{"compound": "Ga₂NiRhSr", "space_group": "I-4m2, #119", "system": "neutral strontium antisite on the rhodium site, 25-atom simulation cell, with respect to the elemental phases", "method": "r²SCAN", "remark": "doubtful", "E_form [eV]": 4.02}
{"compound": "Zr2AuAg", "space_group": "P4/mmm", "system": "neutral C interstitial, 32-atom cell, from the pure elements", "method": "MS1", "remark": "doubtful: it includes the strain energy of another functional's geometry", "E_form [eV]": -0.30}
{"compound": "Mn₈NbRu₃", "space_group": "P3m1, #156", "system": "neutral niobium antisite on the manganese site (site 1 of 4), 36-atom simulation cell, with respect to the elemental phases", "method": "PET-OMat-S (machine-learned potential)", "E_form [eV]": 1.33}
{"compound": "Ag₅Al₄", "space_group": "I4/mmm, #139", "system": "neutral silver vacancy (next to 6 Ag and 6 Al), aluminum-rich, 27 atoms/cell", "method": "r²SCAN", "E_form [eV]": 0.53}